Calculated properties

We ran LDA on Pb5Sn2Te7 [Immm] (remark: doubtful: it includes the strain energy of another functional's geometry) and found that its energy of formation is -0.35 eV/atom.

We ran r2SCAN on post-perovskite CaPtO3 (+1.5% [100]/[010] shear strain) (remark: doubtful: the differences between the cells may be largely numerical noise or rounding) and found that its mean electron mass is 1.08 m_e.

When Zr2WReS8 [Pmm2] (+3% [100]/[001] shear strain) is calculated with LDA, the density of states within about 0.4 eV of the Fermi level is 0.426 states/eV per atom.

When Mg2CoAl [P63/mmc] (at the lattice parameters of Mg2PtAl) is calculated with HISS, the calculated band gap is 0.00 eV.

We ran r2SCAN on Cr3Ru7 [C2/m] and found that its density is 11.01 g/cm³, its mean distance to the nearest neighbour is 2.597 Å, its lattice constant a is 13.51 Å, its lattice constant b is 3.740 Å, its lattice constant c is 5.272 Å and its β of the conventional cell is 102.0 °.

We ran MACE-MPA-0 (machine-learned potential) on Cd2PbSe2Te [P3m1] (remark: without LO-TO splitting) and found that its top optical phonon is 149 cm-1.

When RhCuAl2 [P4/mmm] is calculated with WC, the density of states within about 0.2 eV of the Fermi level is 0.295 states/eV per atom, the mean Fermi velocity is 7.332 10⁵ m/s, the shear modulus (Hill average) is 73.18 GPa, the Young's modulus (Hill average) is 191.1 GPa, the elastic constant C11 is 223.9 GPa and the elastic constant C12 is 131.5 GPa.

When Nb3CoNi2Si3 [P3m1] ((0001)-plane biaxial strain: +0.5%) is calculated with LAK (remark: doubtful: the average over energy may be far from the value at the Fermi level itself, and can even change the other way), the density of states within about 0.2 eV of the Fermi level is 0.453 states/eV per atom.